PBEsol run on Mg2PCl in P-6m2, (11-20) surface, 6.7 Å film finished: ionization energy = 4.92 eV
PW91 run on BiSbSeTe2, Cl at the Se position in a sheet, 1 in 4 (remark: doubtful) finished: net spin moment of the cell = 0.012 μB, largest spin moment on one atom = 0.002 μB
PET-MAD-S 1.6 (machine-learned potential) run on ZrHfSi2 in Pmc21 (remark: without LO-TO splitting) finished: highest zone-center phonon = 402 cm⁻¹
PBEsol run on NiPtCo(11-20) slab in P3m1, 3.9 Å film finished: mean distance to the nearest neighbour = 2.381 Å, distance between the film's outermost nuclei = 2.671 Å, shortest distance between two atoms = 2.209 Å
r2SCAN run on hcp Y in P63/mmc, (10-10) surface, 9.3 Å film finished: surface energy = 1.04 J/m²
PBE run on Mn2CaTe3 in P-3m1, neutral Ca vacancy, 24-atom cell, from the pure elements (remark: not the ground state; doubtful: it includes the strain energy of another functional's geometry) finished: formation energy = 2.41 eV
PBE+D3(BJ) run on Zintl phase TlNa finished: density of states within about 0.4 eV of the Fermi level = 0.349 states/eV per atom
PBEsol run on IrTiSi2(010) slab in Pmc21, 4.6 Å film finished: surface energy = 1.71 J/m²
PBEsol run on SnHfSi2O8 in Cm finished: hole mass (harmonic mean over directions) = 3.785 m_e
PBE run on CoFe4(10-11) slab in R-3m, 8.3 Å film (remark: doubtful) finished: theoretical band gap = 0.00 eV
PBE+D3(BJ) run on WTaS2Se2 in P3m1, neutral Se-on-Ta antisite, 24-atom cell finished: density of states within about 0.4 eV of the Fermi level = 0.185 states/eV per atom
HSEsol run on MoSSe in P63mc finished: theoretical smallest direct gap = 2.183 eV
r2SCAN run on HfNbN2 in P-3m1, (11-20) surface, 6.0 Å film finished: theoretical band gap = 0.00 eV
r2SCAN+rVV10 run on AlScN2 in R-3m, Hg at the Al position, 1 in 8 (remark: doubtful: it includes the strain energy of another functional's geometry) finished: substitution energy = 7.96 eV
r2SCAN+D3(BJ) run on TiBrCl3 in P1 finished: formation energy = -1.78 eV per atom
PBE run on RuBiO3 in R3c (remark: doubtful) finished: density of states within about 0.4 eV of the Fermi level = 0.564 states/eV per atom
PBE0@PBE run on α-quartz BeF2(0001) slab in P3121, 10.4 Å film finished: electron affinity = 1.74 eV
PBE+D3(BJ) run on Pt3Se4Te2 in P3m1, Hf at the Pt position (site 2 of 3), 1 in 12 finished: density of states within about 0.4 eV of the Fermi level = 0.309 states/eV per atom
PW91 run on ZrGe2SiO8 in Pmmm finished: formation energy = -2.23 eV per atom
vdW-DF-cx run on GeSb2SeTe3 in R3m, isolated sheet, 1 layer finished: theoretical band gap = 0.71 eV
PBEsol run on chalcopyrite AlGaP2, neutral Al vacancy, 32-atom cell (remark: doubtful) finished: net spin moment of the cell = 0.164 μB, largest spin moment on one atom = 0.015 μB
PBE run on Mg4PBr5(10-10) slab in P-62m, 20.4 Å film finished: theoretical smallest direct gap = 2.222 eV
PBEsol run on Mn2ThGe2 in I4/mmm finished: elastic constant C13 = 102.5 GPa, elastic constant C33 = 200.5 GPa, elastic constant C44 = 95.27 GPa, largest spin moment on one atom = 1.883 μB, Poisson's ratio (Hill average) = 0.300; vs experiment: Mn2ThGe2 (phase not stated): ordered moment 1.8 μB (for Mn, 80 K, approximate, common to the compound series, neutron diffraction)
PBE run on NbTiSi4(010) slab in Amm2, 7.1 Å film finished: mean distance to the nearest neighbour = 2.476 Å, distance between the film's outermost nuclei = 5.857 Å, shortest distance between two atoms = 2.362 Å
r2SCAN run on Al2AsPO8 in I-4, Hg substituting for Al, 1 in 4 (remark: doubtful: it includes the strain energy of another functional's geometry) finished: substitution energy = 9.80 eV
HSE06@PBE run on WSSe in R3m, isolated sheet, 2 layers (remark: doubtful) finished: ionization energy = 4.43 eV
LDA run on W4Re in R-3m, (0001) surface, 9.1 Å film finished: work function = 4.30 eV
PET-OMat-S (machine-learned potential) run on Ni3Ge2 in P-6m2 finished: lowest optical phonon at the zone centre (negative if imaginary) = 94.59 cm⁻¹
vdW-DF run on C14 Os2Y(10-10) slab in P63/mmc, 4.5 Å film finished: work function = 2.53 eV
PBE run on WMoRu6 in P-6m2, neutral W-on-Ru antisite (site 2 of 2), 24-atom cell finished: density of states within about 0.4 eV of the Fermi level = 0.916 states/eV per atom
PBE run on GaInAl2Sb4 in P-42m (remark: doubtful: it includes the strain energy of another functional's geometry) finished: energy of mixing from Al3InSb4 and InGa3Sb4 in the P-43m structure = 1.809 meV/atom
LDA run on SnSiO4 in P-421m, (100) surface, 4.5 Å film finished: theoretical smallest direct gap = 2.372 eV